Computed values

HSE06+D3(BJ) predicts that the neutral point defect Mg_i in MgCd2SnO4 (No. 38) (32 atoms/cell) (remark: doubtful: a label or description may not fit the structure that was computed) has a calculated largest gap near EF of 0.591 eV.

hybrid DFT (HSE06) gives O substituting for N (site 2 of 4) in InGa3Al2N6 (Pmm2) (1 in 12) a calculated largest gap near EF of 1.833 eV and a calculated energy gap between occupied and unoccupied states of 0.000 eV.

HISS gives the point defect Sc_Hf in cubic HfV2O7 (No. 205) (on 1 of 4 sublattice sites) a calculated largest gap near EF of 4.671 eV, a calculated energy gap between occupied and unoccupied states of 0.000 eV, a net spin magnetization integrated over the cell of 1 μ_B and a highest spin magnetic moment among all atomic sites of 0.089 μ_B.

hybrid DFT (HSE06) gives In6ReSe7 (R3) (close pair) a calculated largest gap near EF of 1.344 eV, a calculated energy gap between occupied and unoccupied states of 1.344 eV, a net spin magnetization integrated over the cell of 4 μ_B and a highest spin magnetic moment among all atomic sites of 1.488 μ_B.

DFT-PBEsol predicts that the point defect Sn_Si in HP3-SiS2 (on 1 of 16 sublattice sites) has a calculated largest gap near EF of 2.624 eV and a calculated energy gap between occupied and unoccupied states of 2.624 eV.

DD-r2SCANH gives S substituting for O (next to 1 P) in Y2VPO8 (I-4m2) (1 in 24) a calculated largest gap near EF of 4.882 eV and a calculated energy gap between occupied and unoccupied states of 4.882 eV.

hybrid DFT (HSE06) gives the neutral point defect Vac_V in Mg2V2O7 (No. 15) (44 atoms/cell) a calculated largest gap near EF of 2.670 eV, a calculated energy gap between occupied and unoccupied states of 2.670 eV, a net spin magnetization integrated over the cell of 1 μ_B and a highest spin magnetic moment among all atomic sites of 0.362 μ_B.

hybrid DFT (HSE06) gives a neutral As-on-P antisite (site 4 of 5) in In6GaP5As2 (Cm) (42-atom cell) a calculated largest gap near EF of 0.708 eV and a calculated energy gap between occupied and unoccupied states of 0.708 eV.

rVV10 gives the point defect Sb_Zn (next to 2 Br and 2 Cl) in ordered ZnCl1.5Br0.5 (No. 25) (on 1 of 8 sublattice sites) (remark: doubtful) a calculated largest gap near EF of 1.445 eV.

r2SCANh predicts that the neutral point defect Hg_Se in Hg4SSe2Te (No. 121) (32 atoms/cell) has a calculated largest gap near EF of 0.354 eV.

DD-r2SCANH gives a neutral Al vacancy (site 2 of 5) in GaAl5N5P (Cm) (36-atom cell) a calculated largest gap near EF of 1.537 eV, a calculated energy gap between occupied and unoccupied states of 0.000 eV, a net spin magnetization integrated over the cell of 1 μ_B and a highest spin magnetic moment among all atomic sites of 0.462 μ_B.

DFT (r2SCAN) predicts that RaBiO2I (No. 63) has a calculated largest gap near EF of 3.317 eV and a calculated energy gap between occupied and unoccupied states of 3.317 eV.

DFT (LDA) predicts that the point defect Sn_Bi (site 1 of 3) in Bi3SbSe3Te3 (No. 8) (on 1 of 12 sublattice sites) has a calculated largest gap near EF of 0.296 eV and a calculated energy gap between occupied and unoccupied states of 0.000 eV.

Experimentally, MgTe (phase not stated) has a band gap of 3.5 eV (approximate). hybrid DFT (HSE06) gives B8 MgTe a calculated largest gap near EF of 1.473 eV and a calculated energy gap between occupied and unoccupied states of 1.473 eV.

DFT-PBEsol predicts that Rb2CdSnCl6 (No. 148) has a calculated largest gap near EF of 1.948 eV and a calculated energy gap between occupied and unoccupied states of 1.948 eV.

hybrid DFT (HSE06) gives the point defect Sb_Si (4-fold site) in Si5C3 (No. 121) (4% Sb-doped) a calculated largest gap near EF of 0.657 eV and a calculated energy gap between occupied and unoccupied states of 0.000 eV.